DFT results

Ir3Al (Pm-3m)
functional: rev-vdW-DF2
softest optical mode frequency at q = 0 (negative if unstable): 90.03 1/cm